Calculated properties

LuPbH (P-6m2) was studied in DFT (r2SCAN), where its states at the Fermi level per eV per atom of its element (Lu 5d) equals 0.26, its states at the Fermi level per eV per atom of its element (Lu 4f) equals 0.001, its states at the Fermi level per eV per atom of its element (Pb 6s) equals 0.017, its states at the Fermi level per eV per atom of its element (Pb 6p) equals 0.30 and its states at the Fermi level per eV per atom of its element (H 1s) equals 0.005.
Within DFT (r2SCAN), Na3In3HfS8 (R-3m) is found to have a mean Bader charge (Na) of 0.87 e, a mean Bader charge (In) of 1.48 e, a mean Bader charge (Hf) of 2.31 e and a mean Bader charge (S) of -1.17 e.